First-principles data

When monolayer MoS2, after adsorbing 11.5 Cl per nm² (1.40 nm² cell) is calculated with r²SCAN+rVV10 (remark: a rebuilt layer, which a real surface needn't reach), the ⟨q_Bader⟩ before modification, lifted surface Mo bonded to 5 added Cl is 1.33 e, the average Bader charge after modification on lifted surface Mo bonded to 5 added Cl is 2.09 e, the mean intact Mo–S back-bond length prior to modification for a raised surface Mo atom that binds 5 added Cl is 2.403 Å and the average length of the intact Mo–S back bonds after surface modification (lifted surface Mo bonded to 5 added Cl) is 2.480 Å.
We ran r2SCAN on phosphorus substituting for copper at the Σ5 (310)[001] symmetric tilt grain boundary in θ-CuAl₂ (Cu-site substitution, d = 1.3 Å from the GB plane, GB area per solute 0.91 nm²) (remark: not checked against measurements; the solute relaxes over 1 Å off that site) and found that its impurity segregation energy with respect to a substitutional lattice site in bulk CuAl₂ (negative if bound) is -0.46 eV.
We ran r²SCAN+rVV10 on single copper adatom on suspended monolayer HfS₂ (1T polytype) without defects (at its adsorption site) (remark: the spin state depends on the k-mesh) and found that its Hirshfeld moment on Cu is 0.02 Bohr magnetons and its net spin moment is 1 Bohr magnetons.
When a Cu_Ti center in RuTi in Pm3̄m (chemical potentials bounded by the elemental phases or spontaneous vacancy formation, competing compounds not considered) is calculated with RPBE on r²SCAN geometries (remark: not checked against measurements; may not be converged with the cell's size), the heat of solution of bulk copper at the Ru-rich limit is 0.24 eV and the heat of solution of bulk copper at the Ti-rich limit is 1.72 eV.
When the removal of NH₂ from gaseous MgCl(NH₂) to leave MgCl is calculated with ωB97M-V//ωB97X-D3(BJ) (remark: not checked against measurements), the D_0 is 3.61 eV.
When the etch step (*Si)2(*SiH)SiF + HF(g) + H2O(g) → (*Si)2SiF2 + *SiH2 + H2O(g) (HF breaking the Si-Si dimer bond, with H2O as the proton's relay; doped with P; P in place of a subsurface Si, two bonds from the site) on Si(100)-(2×1), with one H on each dimer atom (1.18 nm² cell) is calculated with r²SCAN+rVV10 (remark: a state is metallic, and so sensitive to the k-mesh; for very heavy doping, and the dopant's effect is uncertain by about 0.1 eV), the post-reaction outward dipole of the simulation cell minus that of the pre-reaction surface (any gas-phase product excluded) is 0.00 e Å.
We ran r²SCAN+rVV10//rev-vdW-DF2 on decomposition of adsorbed Si(CH₃)₂ to adsorbed SiCH₃ and adsorbed CH₃ on the Co(0001) surface (remark: not checked against measurements) and found that its reaction energy relative to isolated adsorbed species, without coadsorbate interactions is -0.04 eV.
When the reaction Ru(Cp)* + H* → Ru* + CpH* on Ru(0001) is calculated with harmonic transition-state theory on optB88-vdW//rev-vdW-DF2 (remark: the same calculation in rev-vdW-DF2 missed its lab check on barriers; the saddle is only one stage's, and another may be higher; DFT didn't follow the whole path), the log10 of the site-normalized forward rate constant in s⁻¹ at unit coverages, 200 °C is -6.7, the log10 of the site-normalized forward rate constant in s⁻¹ at unit coverages, 300 °C is -3.6, the log10 of the site-normalized forward rate constant in s⁻¹ at unit coverages, 400 °C is -1.4 and the log10 of the backward rate constant in site⁻¹ s⁻¹ at 300 °C and unit coverages is 4.3.
We ran r²SCAN-D4/SMD//B3LYP-D4 on the formation of Si(OH)₂(CH₃)(SiH₃) and SiH₄ from Si(OH)(CH₃)(SiH₃)₂ and H₂O in aqueous solution (1 M in pure H2O, no dissociation, no explicit solvent waters) (remark: checked against only a few measurements) and found that its Gibbs free energy of reaction at 25 °C is -109.6 kJ mol⁻¹.
When a surface O atom (bonded to H and Si, and to Hf of the adsorbate; level with the adsorbate-free surface's top heavy atom) beside the adsorbed product of the step O-H* + Hf(OiPr)4 → O-Hf(OiPr)3* + iPrOH on α-cristobalite SiO2(101) with 4.9 single silanols per nm² (coverage 0.61 per nm²) is calculated with PBEsol ΔSCF on r²SCAN+rVV10 geometries (remark: its lab check passed, but had no case like this; the product may have lower forms), the O 1s core ionization energy (relative to the vacuum level of the surface with no adsorbate, calibrated using one experimental peak) is 539.19 eV and the XPS chemical shift of O 1s from the substrate component is 1.25 eV.
When gaseous Fe(guan)2 (guan: N,N'-diisopropyl-2-dimethylamidoguanidinato) is calculated with ωB97M(2)//PBE0-D3(BJ), the E_T − E_Q is -0.6 kJ mol⁻¹.
We ran r2SCAN on a Zn atom (bonded to 5 O; 3.51 Å from the defect) at an O vacancy (charge +2; the missing O was bonded to 1 In, 2 Ga and 1 Zn; nearest metals Ga at 2.3 Å, In at 2.4 Å, Ga at 2.5 Å, Ga at 2.8 Å and Zn at 2.9 Å) in amorphous InGaZnO₄ (a-InGaZnO₄) (remark: not checked against measurements; a learned potential made the glass; without the cell's charged background, about 0.2 eV higher per unit of positive charge; with the core hole its sign may differ) and found that its initial-state Zn 1s core-level shift (CLS) from the mean Zn binding energy in the defect-free film is 0.61 eV and its initial-state contribution to the Zn 1s binding energy shift, referenced to the same atom with no defect present is 0.72 eV.